First-principles data

LDA predicts that Sc2Ge2Te5 [P-3m1] has a heat of formation of -0.69 eV per atom. MACE-MPA-0 (machine-learned potential) predicts that NbWS3Se [P3m1] (remark: doubtful: it includes the strain energy of another functional's geometry) has a heat of formation of -0.82 eV per atom.